With HSE06, we obtain for K2(HCO3)F·H2O (P21/m) a calculated direct gap Eg^dir of 6.82 eV and a calculated Eg (with SOC) of 6.82 eV.
Calculations on tetragonal Ge3Ru2 with HSE06 yield a calculated direct gap Eg^dir of 0.78 eV and a calculated Eg (with SOC) of 0.78 eV. Experiment gives Ge3Ru2 (P-4c2) a band gap of 0.34 eV (tetragonal high-temperature phase, high-temperature phase, gap derived from resistivity, resistivity vs temperature) and a band gap of 0.34 eV (high-temperature, thermal gap).
Calculations on orthorhombic CsF6LiTi (No. 60) with HSE06 yield a calculated direct gap Eg^dir of 7.14 eV and a calculated Eg (with SOC) of 7.12 eV.
With HSE06, we obtain for triclinic CuC3N3H4Br (No. 2) a calculated direct gap Eg^dir of 3.94 eV and a calculated Eg (with SOC) of 3.87 eV.
Calculations on triclinic C14H20O6 (No. 2) with r²SCAN+rVV10 yield a calculated direct gap Eg^dir of 3.68 eV.
Calculations on tetragonal I2RbTl (No. 123) with r²SCAN+rVV10 yield a calculated direct gap Eg^dir of 2.61 eV and a calculated Eg (with SOC) of 1.76 eV.
Calculations on monoclinic CoGeSe (No. 4) with r²SCAN yield a calculated direct gap Eg^dir of 0.55 eV.
With r²SCAN, we obtain for CaMoON2 (P1) a calculated direct gap Eg^dir of 1.14 eV.
With HSE06, we obtain for orthorhombic CaCuF6Rb (No. 74) a calculated direct gap Eg^dir of 3.60 eV.
Calculations on NbV2Se4 (C2/m) with HSE06 yield a calculated direct gap Eg^dir of 0.82 eV.
With HSE06, we obtain for triclinic C24H24B2O6 (No. 2) a calculated direct gap Eg^dir of 3.92 eV and a calculated Eg (with SOC) of 3.92 eV.
Calculations on ZrSnSe3S (Pmn21) with r²SCAN+rVV10 yield a calculated direct gap Eg^dir of 0.55 eV and a calculated Eg (with SOC) of 0.00 eV.
With HSE06, we obtain for Cs2Rb2HgSb2 (R-3m) a calculated direct gap Eg^dir of 1.52 eV, a calculated Eg (with SOC) of 1.33 eV and a calculated minimum direct band gap with spin-orbit coupling of 1.33 eV.
With r²SCAN+U+rVV10, we obtain for α-Cl3Mo (No. 12) a calculated direct gap Eg^dir of 3.74 eV.
With r²SCAN+rVV10, we obtain for rhombohedral Bi2Pb4S7 (No. 166) a calculated direct gap Eg^dir of 0.81 eV and a calculated Eg (with SOC) of 0.36 eV.
Calculations on monoclinic MnO5PaRb (No. 9) with HSE06 yield a calculated direct gap Eg^dir of 2.30 eV and a calculated Eg (with SOC) of 2.17 eV.